DFT results

Q: What does r2SCAN+U give for Ba₃Fe₂SnO₉ in P-3m1?
A: The EFG Vzz (Fe) is 0.22 ×10²¹ V/m², the EFG asymmetry (Fe) is 0.00, the EFG Vzz (Sn) is -0.54 ×10²¹ V/m² and the EFG asymmetry (Sn) is 0.00.

Task: estimate the r2SCAN+rVV10 result for the 121Sb Mössbauer spectrum of KSb₂ in C2/m.
Answer: site-averaged isomer shift δIS (rel. to InSb) -1.43 mm/s